Computed values

At the BEEF-vdW level, Sr3GeS in #221 shows a longitudinal wave velocity of the polycrystalline aggregate of 4.072 km s⁻¹, a transverse sound velocity vt of the polycrystalline aggregate of 2.435 km s⁻¹ and a ΘD (elastic) of 242.4 K.
At the r2SCAN level, TaCo3 in #59 shows a longitudinal wave velocity of the polycrystalline aggregate of 5.244 km s⁻¹, a transverse sound velocity vt of the polycrystalline aggregate of 2.709 km s⁻¹ and a ΘD (elastic) of 391.9 K.
According to HSE06, RuMn in #123 (remark: doubtful: it relaxed to a cell whose proportions differ from the given one's by over 8%) has a longitudinal wave velocity of the polycrystalline aggregate of 4.784 km s⁻¹, a transverse sound velocity vt of the polycrystalline aggregate of 2.233 km s⁻¹ and a ΘD (elastic) of 304.0 K.
At the MACE-MPA-0 (machine-learned potential) level, iron (Fe) in #225 shows a longitudinal wave velocity of the polycrystalline aggregate of 4.271 km s⁻¹, a transverse sound velocity vt of the polycrystalline aggregate of 2.897 km s⁻¹ and a ΘD (elastic) of 432.5 K. As measured, Fe (Im-3m) has a longitudinal speed of sound of 5.96 km/s (bulk (plate) velocity), a transverse speed of sound of 3220 m/s and a Debye temperature of 453 K (calorimetric, fit to whole heat capacity curve).